intermetallic VRh₄Pt₂ in C2/m; r2SCAN meta-GGA; ⟨V_Bader⟩(V): 8.9 Å^3; ⟨V_Bader⟩(Rh): 14.1 Å^3; ⟨V_Bader⟩(Pt): 16.4 Å^3
CuMnRhO6 in C2/c; r2SCAN+U; ⟨V_Bader⟩(Cu): 8.9 Å^3; ⟨V_Bader⟩(Mn): 6.5 Å^3; ⟨V_Bader⟩(Rh): 9.8 Å^3; ⟨V_Bader⟩(O): 11.0 Å^3
intermetallic LaNiGa₃ in I-4m2; r2SCAN meta-GGA; ⟨V_Bader⟩(La): 22.1 Å^3; ⟨V_Bader⟩(Ni): 16.6 Å^3; ⟨V_Bader⟩(Ga): 18.1 Å^3
cesium mercury cadmium chloride Cs₂HgCdCl₆ in Fm-3m; r2SCAN+rVV10; ⟨V_Bader⟩(Cs): 37.3 Å^3; ⟨V_Bader⟩(Hg): 18.9 Å^3; ⟨V_Bader⟩(Cd): 15.4 Å^3; ⟨V_Bader⟩(Cl): 30.1 Å^3
intermetallic LaTa₂Ru₂ in I4/mmm; r2SCAN meta-GGA; ⟨V_Bader⟩(La): 22.0 Å^3; ⟨V_Bader⟩(Ta): 16.8 Å^3; ⟨V_Bader⟩(Ru): 24.4 Å^3
barium terbium telluride BaTb₂Te₄ in Pnma; r2SCAN+rVV10; ⟨V_Bader⟩(Ba): 28.6 Å^3; ⟨V_Bader⟩(Tb): 18.4 Å^3; ⟨V_Bader⟩(Te): 45.7 Å^3
titanium vanadium sulfide Ti₅VS₁₀ in P-1; r2SCAN meta-GGA; ⟨V_Bader⟩(Ti): 8.9 Å^3; ⟨V_Bader⟩(V): 10.3 Å^3; ⟨V_Bader⟩(S): 24.1 Å^3
intermetallic HfNi₁₂Al₃ in P4/mmm; r2SCAN meta-GGA; ⟨V_Bader⟩(Hf): 11.7 Å^3; ⟨V_Bader⟩(Ni): 12.9 Å^3; ⟨V_Bader⟩(Al): 5.1 Å^3
V2Ni3Pd4 in C2/m; r2SCAN meta-GGA; ⟨V_Bader⟩(V): 9.6 Å^3; ⟨V_Bader⟩(Ni): 11.7 Å^3; ⟨V_Bader⟩(Pd): 15.6 Å^3
gallium tantalum fluoride GaTaF₆ in Fm-3m; r2SCAN meta-GGA; ⟨V_Bader⟩(Ga): 24.3 Å^3; ⟨V_Bader⟩(Ta): 8.7 Å^3; ⟨V_Bader⟩(F): 17.2 Å^3
intermetallic PdCu₆Zn₂ in C2/m; r2SCAN meta-GGA; ⟨V_Bader⟩(Pd): 16.1 Å^3; ⟨V_Bader⟩(Cu): 11.9 Å^3; ⟨V_Bader⟩(Zn): 11.5 Å^3
intermetallic YPdAu in I4mm; r2SCAN meta-GGA; ⟨V_Bader⟩(Y): 14.2 Å^3; ⟨V_Bader⟩(Pd): 21.6 Å^3; ⟨V_Bader⟩(Au): 24.2 Å^3
CaZn3Ga2 in C2/m; r2SCAN meta-GGA; ⟨V_Bader⟩(Ca): 14.8 Å^3; ⟨V_Bader⟩(Zn): 16.8 Å^3; ⟨V_Bader⟩(Ga): 22.6 Å^3
Pb₅Ge₃O₁₁ in P-6; r2SCAN meta-GGA; ⟨V_Bader⟩(Pb): 25.0 Å^3; ⟨V_Bader⟩(Ge): 8.1 Å^3; ⟨V_Bader⟩(O): 15.5 Å^3
CrPoBr in P3m1; r2SCAN+rVV10; ⟨V_Bader⟩(Cr): 12.5 Å^3; ⟨V_Bader⟩(Po): 38.4 Å^3; ⟨V_Bader⟩(Br): 32.5 Å^3
intermetallic Ta₄WMo₅ in P4/mmm; r2SCAN meta-GGA; ⟨V_Bader⟩(Ta): 15.4 Å^3; ⟨V_Bader⟩(W): 17.0 Å^3; ⟨V_Bader⟩(Mo): 17.2 Å^3
intermetallic SrPtZn₂Ga in Imm2; r2SCAN meta-GGA; ⟨V_Bader⟩(Sr): 18.6 Å^3; ⟨V_Bader⟩(Pt): 26.3 Å^3; ⟨V_Bader⟩(Zn): 17.7 Å^3; ⟨V_Bader⟩(Ga): 19.2 Å^3
sodium silver aluminum phosphide Na₂AgAlP₂ in Ibam; r2SCAN meta-GGA; ⟨V_Bader⟩(Na): 9.9 Å^3; ⟨V_Bader⟩(Ag): 20.2 Å^3; ⟨V_Bader⟩(Al): 6.0 Å^3; ⟨V_Bader⟩(P): 35.8 Å^3
Li4Tl3Pb in I4/mmm; r2SCAN meta-GGA; ⟨V_Bader⟩(Li): 4.0 Å^3; ⟨V_Bader⟩(Tl): 37.2 Å^3; ⟨V_Bader⟩(Pb): 40.7 Å^3
intermetallic V₅W₄Mn in P4/mmm; r2SCAN meta-GGA; ⟨V_Bader⟩(V): 10.5 Å^3; ⟨V_Bader⟩(W): 18.8 Å^3; ⟨V_Bader⟩(Mn): 14.8 Å^3
Cs4SeF2 in Cmcm; r2SCAN+rVV10; ⟨V_Bader⟩(Cs): 37.7 Å^3; ⟨V_Bader⟩(Se): 46.7 Å^3; ⟨V_Bader⟩(F): 18.2 Å^3
intermetallic HfTiFeCo in F-43m; r2SCAN meta-GGA; ⟨V_Bader⟩(Hf): 13.6 Å^3; ⟨V_Bader⟩(Ti): 10.3 Å^3; ⟨V_Bader⟩(Fe): 17.2 Å^3; ⟨V_Bader⟩(Co): 17.0 Å^3
BaTi(PO4)2 in C2/m; r2SCAN meta-GGA; ⟨V_Bader⟩(Ba): 25.1 Å^3; ⟨V_Bader⟩(Ti): 6.7 Å^3; ⟨V_Bader⟩(P): 2.8 Å^3; ⟨V_Bader⟩(O): 15.8 Å^3
Cu2TiTe3 in C2/m; r2SCAN meta-GGA; ⟨V_Bader⟩(Cu): 14.9 Å^3; ⟨V_Bader⟩(Ti): 11.2 Å^3; ⟨V_Bader⟩(Te): 33.8 Å^3
silver cobalt fluoride Ag₃CoF₆ in Immm; r2SCAN+U; ⟨V_Bader⟩(Ag): 19.6 Å^3; ⟨V_Bader⟩(Co): 6.8 Å^3; ⟨V_Bader⟩(F): 12.4 Å^3
intermetallic FeNi₄Pt in C2/m; r2SCAN meta-GGA; ⟨V_Bader⟩(Fe): 10.0 Å^3; ⟨V_Bader⟩(Ni): 10.7 Å^3; ⟨V_Bader⟩(Pt): 16.9 Å^3
potassium cerium tin selenide K₃Ce₃SnSe₈ in R-3m; r2SCAN+rVV10; ⟨V_Bader⟩(K): 22.1 Å^3; ⟨V_Bader⟩(Ce): 21.1 Å^3; ⟨V_Bader⟩(Sn): 19.1 Å^3; ⟨V_Bader⟩(Se): 39.8 Å^3
LiSr4Tl3 in R-3m; r2SCAN meta-GGA; ⟨V_Bader⟩(Li): 5.4 Å^3; ⟨V_Bader⟩(Sr): 23.6 Å^3; ⟨V_Bader⟩(Tl): 57.7 Å^3
strontium cobalt tantalum oxide Sr₃CoTaO₇ in Aea2; r2SCAN+U; ⟨V_Bader⟩(Sr): 16.5 Å^3; ⟨V_Bader⟩(Co): 7.7 Å^3; ⟨V_Bader⟩(Ta): 8.8 Å^3; ⟨V_Bader⟩(O): 13.7 Å^3
zirconium selenide Zr₂Se₃ in P-31c; r2SCAN meta-GGA; ⟨V_Bader⟩(Zr): 14.4 Å^3; ⟨V_Bader⟩(Se): 30.0 Å^3
CuAu2Zn6 in C2/m; r2SCAN meta-GGA; ⟨V_Bader⟩(Cu): 12.5 Å^3; ⟨V_Bader⟩(Au): 20.4 Å^3; ⟨V_Bader⟩(Zn): 12.7 Å^3
calcium platinum antimonide Ca₆PtSb₂ in P-62m; r2SCAN+rVV10; ⟨V_Bader⟩(Ca): 16.4 Å^3; ⟨V_Bader⟩(Pt): 57.1 Å^3; ⟨V_Bader⟩(Sb): 53.7 Å^3